First-principles data

1. GaIn₅N₅Sb (P3m1), neutral Va(N) center (site 2 of 5), 36 atoms per supercell: WC near-Fermi-level density of states (DOS, window half-width ≈ 0.4 eV) 0.169 states/eV per atom
2. Zr6GaBi (Pm-3), Sc substituting for Zr, 1 in 24: BEEF-vdW near-Fermi-level density of states (DOS, window half-width ≈ 0.4 eV) 1.229 states/eV per atom
3. Au₇Ca₃Pd₂ (C2/m): GGA-PBEsol (remark: doubtful: it relaxed to a cell whose proportions differ from the given one's by over 8%) near-Fermi-level density of states (DOS, window half-width ≈ 0.4 eV) 0.369 states/eV per atom, G_VRH 39.03 GPa, Hill-averaged Young's modulus 104.9 GPa, elastic tensor component C11 177.4 GPa, elastic tensor component C12 87.65 GPa, elastic tensor component C13 77.05 GPa
4. AsCu₃S₄ (P4̄3m), Pd(As) center, 1 of 4 replaced: HSE near-Fermi-level density of states (DOS, window half-width ≈ 0.4 eV) 0.224 states/eV per atom
5. As₃W₂ (C2/m), Ir(W) center (8-fold site), 1 of 12 replaced: HSE12s near-Fermi-level density of states (DOS, window half-width ≈ 0.4 eV) 0.257 states/eV per atom
6. GeMn₃Nb₂ (P6₃/mmc), Bi(Ge) center, doped with 25% bismuth: HSE (remark: doubtful: the cells may be in different spin or electronic states, so their differences needn't come from the stated change) near-Fermi-level density of states (DOS, window half-width ≈ 0.4 eV) 0.554 states/eV per atom, spin polarization around the Fermi energy 13.84 %, total spin magnetic moment of the cell 40.59 μB
7. Mo₇W₅ (P2/m), vanadium-on-molybdenum substitution (site 4 of 4), 1 of 14 replaced: r2SCAN+rVV10 near-Fermi-level density of states (DOS, window half-width ≈ 0.4 eV) 0.493 states/eV per atom
8. OSi₁₀Sr₁₀ (C2/m), neutral Va(Si) center (6-fold site), 42 atoms per supercell: r²SCAN near-Fermi-level density of states (DOS, window half-width ≈ 0.4 eV) 0.279 states/eV per atom
9. Hf4CN (I41md), B substituting for N, 1 in 6: r²SCAN near-Fermi-level density of states (DOS, window half-width ≈ 0.4 eV) 0.455 states/eV per atom
10. L11 CuPt (R3̄m), Bi(Cu) center, 1 of 16 replaced: r²SCAN near-Fermi-level density of states (DOS, window half-width ≈ 0.4 eV) 0.469 states/eV per atom
11. TiF3 (Pm-3m), Ru substituting for Ti, 1 in 8: r²SCAN near-Fermi-level density of states (DOS, window half-width ≈ 0.4 eV) 0.356 states/eV per atom, spin polarization around the Fermi energy 98.68 %, total spin magnetic moment of the cell 6 μB, maximum local spin moment 0.816 μB
12. 1T-silicon ditelluride: mTASK near-Fermi-level density of states (DOS, window half-width ≈ 0.4 eV) 0.254 states/eV per atom